{"formula": "monoclinic CuGeAsS (010)", "sg": "#9", "xc": "r²SCAN", "surface energy [J/m2]": 0.5}